{"formula": "dissociative attachment of a free electron to ZrClBr (gas phase, products ZrCl⁻ and Br)", "xc": "ωB97M-V//ωB97X-D3(BJ)", "remark": "not checked against measurements", "minimum energy thermochemically required for the reaction at 0 K [eV]": 3.49}
{"formula": "gas-phase ion-pair formation e⁻ + Fe(CO)3(NMe3) → Fe(CO)3⁻ + NMe3⁺ + e⁻", "xc": "B2GP-PLYP-D3(BJ)//ωB97X-D3(BJ)", "remark": "not checked against measurements; spin-contaminated; a ground state's spin is unsure", "minimum energy thermochemically required for the reaction at 0 K [eV]": 7.26}
{"formula": "the gas-phase dissociative ionization e⁻ + RuCpCl(CO)2 → RuCl(CO)2 + Cp⁺ + 2 e⁻", "xc": "r2SCAN-D4//ωB97X-D3(BJ)", "remark": "not checked against measurements", "minimum energy thermochemically required for the reaction at 0 K [eV]": 11.43}
{"formula": "the gas-phase dissociative electron attachment e⁻ + InMe2(CH2Ph) → InMe(CH2Ph)⁻ + CH3", "xc": "r2SCAN-D4//ωB97X-D3(BJ)", "remark": "not checked against measurements", "minimum energy thermochemically required for the reaction at 0 K [eV]": 0.75}
{"formula": "the gas-phase dissociative ionization e⁻ + CF3COMe → CF3C(O)CH2⁺ (rearranged) + H + 2 e⁻", "case": "parent molecule: 1,1,1-trifluoroacetone", "xc": "PBE0-D3(BJ)//ωB97X-D3(BJ)", "minimum energy thermochemically required for the reaction at 0 K [eV]": 13.60}
{"formula": "the gas-phase dissociative electron attachment e⁻ + SbO2(OH) → SbO(OH) + O⁻", "xc": "B2GP-PLYP-D3(BJ)//ωB97X-D3(BJ)", "remark": "not checked against measurements", "minimum energy thermochemically required for the reaction at 0 K [eV]": 0.79}
{"formula": "the gas-phase dissociative ionization e⁻ + Ta(GeH3)Cl4 → Ta(GeH3)Cl3⁺ + Cl + 2 e⁻", "xc": "B2GP-PLYP-D3(BJ)//ωB97X-D3(BJ)", "remark": "not checked against measurements", "minimum energy thermochemically required for the reaction at 0 K [eV]": 10.96}
{"formula": "gas-phase ion-pair process e⁻ + TaF(NH2) → TaF⁺ + NH2⁻ + e⁻", "xc": "PBE0-D3(BJ)//ωB97X-D3(BJ)", "remark": "not checked against measurements; a ground state's spin is unsure", "minimum energy thermochemically required for the reaction at 0 K [eV]": 11.45}
{"formula": "gas-phase dissociative ionization e⁻ + ReO2Me → ReO2 + CH3⁺ + 2 e⁻", "xc": "r2SCAN-D4//ωB97X-D3(BJ)", "remark": "not checked against measurements", "minimum energy thermochemically required for the reaction at 0 K [eV]": 13.43}
{"formula": "gas-phase electron-impact dissociative ionization FeO + e⁻ → O⁺ + Fe + 2e⁻", "xc": "PBE0-D3(BJ)//ωB97X-D3(BJ)", "remark": "not checked against measurements", "minimum energy thermochemically required for the reaction at 0 K [eV]": 17.96}
{"formula": "F-atom loss on electron ionization of gaseous HfF3(NH3) (products: HfF2(NH3)⁺ + F + 2 e⁻)", "xc": "r2SCAN-D4//ωB97X-D3(BJ)", "remark": "not checked against measurements", "minimum energy thermochemically required for the reaction at 0 K [eV]": 12.69}
{"formula": "gas-phase dissociative electron attachment e⁻ + ZrMeF → ZrMe⁻ + F", "xc": "CCSD(T)//ωB97X-D3(BJ)", "remark": "not checked against measurements; a ground state's spin is unsure", "minimum energy thermochemically required for the reaction at 0 K [eV]": 5.93}
{"formula": "the gas-phase dissociative electron attachment e⁻ + Zn(EtCp) → Zn + EtCp⁻", "xc": "ωB97M-V//ωB97X-D3(BJ)", "remark": "not checked against measurements", "minimum energy thermochemically required for the reaction at 0 K [eV]": -1.11}
{"formula": "Cl-atom loss on electron ionization of gaseous SnFCl2 (products: SnFCl⁺ + Cl + 2 e⁻)", "xc": "r2SCAN-D4//ωB97X-D3(BJ)", "remark": "not checked against measurements", "minimum energy thermochemically required for the reaction at 0 K [eV]": 12.19}
{"formula": "reaction FeI3(g) + e⁻ → FeI2(g) + I⁻(g)", "xc": "CCSD(T)//ωB97X-D3(BJ)", "remark": "not checked against measurements; some of this molecule's thresholds have a large triples correction", "minimum energy thermochemically required for the reaction at 0 K [eV]": -1.60}
{"formula": "dissociative (e,2e) reaction of gas-phase SiCl(OH)3 leading to neutral Si(OH)3 and the Cl⁺ ion", "xc": "PBE0-D3(BJ)//ωB97X-D3(BJ)", "remark": "not checked against measurements", "minimum energy thermochemically required for the reaction at 0 K [eV]": 17.94}
{"formula": "gas-phase dissociative electron attachment e⁻ + n-C4F9 → 1-C4F8 + F⁻", "case": "parent molecule: nonafluorobutyl radical", "xc": "r2SCAN-D4//ωB97X-D3(BJ)", "remark": "not checked against measurements", "minimum energy thermochemically required for the reaction at 0 K [eV]": -0.64}
{"formula": "the gas-phase ion-pair formation e⁻ + SiH2(OiPr) → SiH(OiPr)⁺ + H⁻ + e⁻", "xc": "B2GP-PLYP-D3(BJ)//ωB97X-D3(BJ)", "remark": "not checked against measurements", "minimum energy thermochemically required for the reaction at 0 K [eV]": 9.85}
{"formula": "the gas-phase ion-pair formation e⁻ + Rh(EtCp)(CO)2 → Rh(EtCp)(CO)⁻ + CO⁺ + e⁻", "xc": "r2SCAN-D4//ωB97X-D3(BJ)", "remark": "not checked against measurements", "minimum energy thermochemically required for the reaction at 0 K [eV]": 14.82}
{"formula": "the gas-phase dissociative ionization e⁻ + Mo(iPrCp)H2 → MoH2 + iPrCp⁺ (rearranged) + 2 e⁻", "xc": "PBE0-D3(BJ)//ωB97X-D3(BJ)", "remark": "not checked against measurements", "minimum energy thermochemically required for the reaction at 0 K [eV]": 10.37}
{"formula": "gas-phase dipolar dissociation e⁻ + Sc(OH) → Sc⁺ + OH⁻ + e⁻", "xc": "ωB97M-V//ωB97X-D3(BJ)", "remark": "not checked against measurements; spin-contaminated", "minimum energy thermochemically required for the reaction at 0 K [eV]": 9.60}
{"formula": "reaction GeCl3(NSi2H6)(g) + e⁻ → GeCl2(NSi2H6)(g) + Cl⁻(g)", "xc": "ωB97M-V//ωB97X-D3(BJ)", "remark": "not checked against measurements", "minimum energy thermochemically required for the reaction at 0 K [eV]": 0.31}
{"formula": "gas-phase dissociative ionization e⁻ + CoMe(CO) → Co(CO)⁺ + CH3 + 2 e⁻", "xc": "r2SCAN-D4//ωB97X-D3(BJ)", "remark": "not checked against measurements", "minimum energy thermochemically required for the reaction at 0 K [eV]": 9.89}
{"formula": "Br-atom loss on electron ionization of gaseous SrBr2 (products: SrBr⁺ + Br + 2 e⁻)", "xc": "r2SCAN-D4//ωB97X-D3(BJ)", "remark": "not checked against measurements", "minimum energy thermochemically required for the reaction at 0 K [eV]": 9.88}